Calculated properties

## Mg2SCl2 (P-3m1)
LDA results
calculated smallest valence-to-conduction band gap at the same k-point: 4.140 eV

## ordered MgSe$_{0.25}$Te$_{0.75}$ (R3m, rhombohedral), biaxially strained by -0.8% in the (0001) plane
DSH results
calculated smallest valence-to-conduction band gap at the same k-point: 3.533 eV

## Zn3Se2Te (Imm2), +3% biaxial strain in the (001) plane, other dimensions held
MS2 results
calculated smallest valence-to-conduction band gap at the same k-point: 1.181 eV

## tristrontium diarsenide (P-3m1, trigonal)
HSE03 results
calculated smallest valence-to-conduction band gap at the same k-point: 1.274 eV